Computed values

Formula; Symmetry; System; Theory; Remark; Result
m-hafnium dioxide; -; native O interstitial adjacent to a Ti-on-Hf substitution, charge 0, on the O site with 3 Hf at 2.04 to 2.14 Å, atom: Hf with 8 O at 2.06 to 2.27 Å, 2.2 Å from the defect; PBEsol ΔSCF on r²SCAN geometries; "such values missed their lab check, which had only other elements; the frozen core may make Hf's shifts 10 to 20% too large"; core-level Hf 4f binding-energy shift (relative to the perfect crystal) 0.20 eV
lone Mo atom on free-standing graphene with a divacancy edge-decorated by one H per rim atom (4 rim atoms); -; -; HSE06+rVV10 on r²SCAN+rVV10 geometries; "the same calculation in r2SCAN+rVV10 missed its lab check; a lower state that displaces an atom of the sheet isn't counted"; "binding energy (at its deepest site, against the free atom, positive if bound) 1.60 eV; energy relative to an adatom on the pristine sheet (at its deepest site) -1.34 eV"
InP (indium(III) phosphide); -; As-on-In substitution, charge +2; r2SCAN; -; displacement of As from the lattice site 0.00 Å
amorphous In-Ga-Zn-O (In:Ga:Zn = 4:2:3); -; O atom (bonded to 1 Ga and 2 Zn at 1.82 to 1.92 Å), defect-free, quenched sample 3; r²SCAN with semicore states; "such values missed their lab check; a learned potential made the glass; the sign means little, as η is near 1"; quadrupole coupling C_Q of ¹⁷O -4.65 MHz
pristine Cu2O(111); -; ordered monolayer of the carboxylic acid C12H24O3 (R-COOH → RCOO* + H*, R = 11-hydroxyundecyl, H* on a surface anion), 3.23 molecules per nm², 1 per cell; BEEF-vdW on rev-vdW-DF2 geometries; "not checked against measurements; a non-stoichiometric surface may be more stable; protons moved, so the layer isn't quite the equation's product; includes a rearrangement of the surface"; reaction energy per molecule (from the uncoated surface and the gas, negative if favourable) -2.07 eV
4H-carborundum; -; F-on-C substitution, 4H polytype, charge +2, spin 1/2, on the quasi-cubic site of C, about Cs symmetry, nucleus: Si with 4 C at 1.87 to 1.91 Å, 2.88 Å from the atom with the most spin, mean of 2 alike; PBEsol on HSE06 geometries; this charge is never the stable one; net spin on the atom (in its Voronoi cell) 0.016 electrons
gas-phase reaction HfI4 + Si(OH)(OSiH3)3 → Hf(OH)I3 + SiI(OSiH3)3; -; "second reactant: a molecular model of a lone silanol; surface modeled: silica"; ωB97M-V//ωB97X-D3(BJ); not checked against measurements; "reaction enthalpy at 298 K 23.4 kJ/mol; Gibbs energy of reaction at 100 °C and 1 bar 18.3 kJ/mol; Gibbs energy of reaction at 200 °C and 1 bar 16.1 kJ/mol; Gibbs energy of reaction at 300 °C and 1 bar 13.7 kJ/mol; Gibbs energy of reaction at 400 °C and 1 bar 11.2 kJ/mol"
gas-phase dissociation phenol → Ph + OH; -; -; PBE0-D3(BJ)//ωB97X-D3(BJ); not checked against measurements; bond dissociation energy at 0 K 4.68 eV
ferroelectric orthorhombic zirconium oxide; -; B interstitial; HSE06; -; "distance from the B atom to its nearest neighbour, O (charge +3) 1.36 Å; distance from the B atom to its nearest neighbour, O (charge -1) 1.48 Å"
HfN; Fm-3m; F trapped at a vacancy of Hf, F next to 3 Hf and 4 N; r2SCAN; -; "Bader charge of F -0.75 e; Bader volume of F 9.2 Å³"
amorphous In-Ga-Zn-O (In:Ga:Zn = 2:1:2); -; "H atom (of a hydroxyl; nearest O at 0.987 and 1.73 Å; its O has In at 2.12 Å (which has 6 O), In at 2.20 Å (5 O), Zn at 2.27 Å (5 O)) at interstitial H (charge -1; as a hydroxyl; nearest metals Zn at 2.6 Å, In at 2.7 Å, In at 2.7 Å, In at 2.8 Å and Zn at 3.0 Å)"; HSE06 on r²SCAN geometries; "such values missed their lab check, which had only other elements; a learned potential made the glass; metals trap two of the electrons, and in HSE06 such forms are almost never as stable as charge +1; includes a lasting rearrangement of the glass"; "quadrupole coupling C_Q of ²H 0.223 MHz; field-gradient asymmetry η 0.05"
reaction Al(N(CH3)2)(acac)* → Al(acac)* + N(CH3)2* on Al-terminated θ-CuAl2(001); -; acac: acetylacetonate; harmonic transition-state theory on optB88-vdW//rev-vdW-DF2; the same calculation in rev-vdW-DF2 missed its lab check on barriers; "log10 of the forward rate constant in s⁻¹ (200 °C) 0.8; log10 of the forward rate constant in s⁻¹ (300 °C) 3.0; log10 of the forward rate constant in s⁻¹ (400 °C) 4.5"
Σ19 (532)[-111] symmetric tilt grain boundary in bcc Mo; -; -; r²SCAN + Landauer transport; "this method missed its lab check; may not be converged"; "specific resistance 0.766 fΩ m²; mean electron reflection probability 47.8 %; Landauer conductance per area 0.6242 ×10¹⁵ S/m²"
polar orthorhombic (Pca21) HfO2 with Ba on 3.12% of the cation sites and compensating vacancies on 1.56% of the O sites; -; (001) film at -1% biaxial strain, one quasi-random Hf31BaO63 cell; r²SCAN+rVV10; -; "effective coordination number of Ba 6.9; mean bond length of Ba 2.581 Å; effective coordination number of Hf 6.7; mean bond length of Hf 2.121 Å; effective coordination number of O 3.3; mean bond length of O 2.121 Å"
polar orthorhombic (Pca21) Hf0.5Zr0.5O2 with Ba on 3.12% of the cation sites and compensating vacancies on 1.56% of the O sites; -; (111) film at +2% biaxial strain, one quasi-random Zr16Hf15BaO63 cell; r2SCAN; not checked against measurements; "lattice constant a 5.336 Å; lattice constant b 5.099 Å; lattice constant c 5.137 Å"
low quartz (silicon dioxide); -; Se-on-O substitution, net spin 2 μB at charge +2 and 1 μB at charge +1, in a metastable form at charge +2; r2SCAN; "from an extrapolated curve; such values missed their lab check"; relaxation energy (charge +2, from the geometry of charge +1) 2.05 eV